Simulation summary

According to PBE+D4, cubic NaCaIn3P4 (P-43m) has a formation energy of -0.32 eV per atom.
According to WC, Sc2GaP3 (P-6m2) (remark: doubtful: it includes the strain energy of another functional's geometry) has a formation energy of -0.89 eV per atom.
At the DFT (PBEsol) level, tetragonal ordered InAs0.5Sb0.5 (P-4m2) shows a formation energy of 0.02 eV per atom.
At the DFT (PBE) level, hexagonal ordered CoCuIn0.5Al0.5 (P-6m2) shows a formation energy of 0.03 eV per atom.
According to MACE-MPA-0 (machine-learned potential), monoclinic In3V3N8 (Pm) has a formation energy of -0.26 eV per atom.
According to PET-OMat-S (machine-learned potential), rhombohedral CoH3 (R-3c) has a formation energy of 0.29 eV per atom.
At the r2SCAN meta-GGA level, MnSnNBi (P3m1) (remark: not the ground state; doubtful: it includes the strain energy of another functional's geometry) shows a formation energy of 0.16 eV per atom.
At the MACE-MPA-0 (machine-learned potential) level, tetragonal MoSn2 (I4/mmm) shows a formation energy of 0.23 eV per atom.